Simulation summary

At the optB86b-vdW level, K2Sr2Sb4I3 [I4/mmm] shows a ΔEf of -1.03 eV atom⁻¹.
At the r2SCAN+rVV10 level, rhombohedral F6InTl [No. 148] shows a ΔEf of -2.41 eV atom⁻¹.
According to DFT-r2SCAN, orthorhombic AsCaGe [No. 63] has a ΔEf of -0.69 eV atom⁻¹.
According to DFT-r2SCAN, orthorhombic HLi5N2 [No. 44] has a ΔEf of -0.39 eV atom⁻¹.
At the DFT-r2SCAN level, tetragonal LaRhSi3 [No. 107] shows a ΔEf of -0.86 eV atom⁻¹.
According to DFT-r2SCAN, hexagonal CN2Ti3 [No. 194] has a ΔEf of -1.53 eV atom⁻¹.
According to DFT-r2SCAN, hexagonal Ca7GeNi [No. 187] has a ΔEf of -0.20 eV atom⁻¹.
At the r2SCAN+rVV10 level, Sc2(CN2)3 [C2/m] shows a ΔEf of -0.85 eV atom⁻¹.
At the r2SCAN+rVV10 level, Pt6HgIn5 [P-62m] shows a ΔEf of -0.50 eV atom⁻¹.
At the r2SCAN+rVV10 level, ZnAl2SiP4 [P2221] shows a ΔEf of -0.55 eV atom⁻¹.
According to DFT-r2SCAN, rhombohedral NaRhS2 [No. 160] has a ΔEf of -0.92 eV atom⁻¹.
At the DFT-r2SCAN level, half-Heusler AuMgSn shows a ΔEf of -0.47 eV atom⁻¹.